Simulation summary

Y3Mg3PdZn2 (space group P-62m) by r2SCAN meta-GGA => elastic constant (C11) 94.6 GPa, elastic constant (C12) 39.3 GPa, elastic constant (C13) 56.3 GPa, elastic constant (C33) 75.4 GPa, elastic constant (C44) 43.9 GPa